We ran HSE06 ΔSCF on r2SCAN+rVV10 geometries on a C atom (in a molecule with no bond to the surface; bonded to 3 H and N; one of 4 alike) of intact adsorbed W(NtBu)2(NMe2)2 on α-cristobalite SiO2(101) surface with 2.4 OSi(CH3)3 and 2.4 OH groups per nm² (coverage 0.61 × 10¹⁴ cm⁻²) (remark: its lab check passed, but had no case like this; one of several forms of this termination) and found that its core-level C 1s binding energy (from the vacuum level of the adsorbate-free surface, calibrated to one measured line) is 289.98 eV.